Computed values

bare Si0.5Ge0.5(100) in the p(2×2) buckled-dimer reconstruction, surface Si atom (bonded to Si and 2 Ge, and to C of the adsorbate; 0.4 Å below the adsorbate-free surface's top heavy atom) beside reacted AlMe2Cl (split into CH3AlCl (on Ge and Si) and CH3 (on Si)), coverage 0.82 × 10¹⁴ cm⁻²
functional: r²SCAN+rVV10
remark: one random arrangement of the alloy; other products may be lower
r(Si-Si): 2.35 Å
Si-Ge bond length (min): 2.41 Å
maximum Si–Ge bond length: 2.46 Å
Si–C bond length to the adsorbate: 1.88 Å